Computed values

[r²SCAN+rVV10] palladium cluster (n = 6) on a bare TiC(100) substrate, most favorable lying-down configuration: shortest Pd-Pd internuclear distance in the cluster = 2.78 Å, shortest bond length to surface C = 1.98 Å, Bader net charge on the supported cluster (positive = electron-deficient) = -1.09 e, cluster net spin magnetic moment from Hirshfeld analysis = 0.0 μ_B, E_adh, frozen free-cluster reference (positive = bound) = 15.24 eV